DFT results

NbTiN2 in P4/mmm, on the lattice of HfTiN2 by DFT-LDA => density of electronic states g(E) within roughly 0.2 eV on either side of the Fermi level 0.467 states/eV per atom, mean Fermi velocity ⟨vF⟩ 7.875 10⁵ m/s
HfNb2N3 in P-3m1, on the lattice of HfZr2N3 by LAK => density of electronic states g(E) within roughly 0.2 eV on either side of the Fermi level 0.475 states/eV per atom
LiMg2Ag in Fm-3m by vdW-DF-C09 => density of electronic states g(E) within roughly 0.2 eV on either side of the Fermi level 0.335 states/eV per atom, mean Fermi velocity ⟨vF⟩ 10.51 10⁵ m/s, Hill shear modulus 28.86 GPa, E_VRH 72.47 GPa, elastic constant C11 67.12 GPa, elastic constant C12 40.50 GPa
θ-Ga2Cu in P4/mmm by WC => density of electronic states g(E) within roughly 0.2 eV on either side of the Fermi level 0.333 states/eV per atom, mean Fermi velocity ⟨vF⟩ 10.82 10⁵ m/s
TaReMoP3 in Amm2 by GGA-PBEsol => density of electronic states g(E) within roughly 0.2 eV on either side of the Fermi level 0.418 states/eV per atom
AlTaS4 in Cmmm by GGA-PBE => density of electronic states g(E) within roughly 0.2 eV on either side of the Fermi level 0.155 states/eV per atom
TiVS4 in P-3m1, on the lattice of TiSnS4 by GGA-PBE (remark: doubtful) => density of electronic states g(E) within roughly 0.2 eV on either side of the Fermi level 0.417 states/eV per atom, degree of spin polarisation around EF 79.09 %
ScVGe4 in F222, +1% biaxial strain in the (010) plane, other dimensions held by GGA-PBE => density of electronic states g(E) within roughly 0.2 eV on either side of the Fermi level 0.469 states/eV per atom, strain energy 2.785 meV/atom, mean in-plane normal stress in the tension-positive convention 2.846 GPa